Formula  Symmetry  Case  Functional  Lowest zone-center optical phonon frequency (negative if imaginary) [cm⁻¹]
YPd2Sn  Fm-3m  -  PET-OMAD-S (machine-learned potential)  69.58
kawazulite (Bi2Te2Se)  -  +1.5% uniaxial strain along [1-100]  LDA  42.19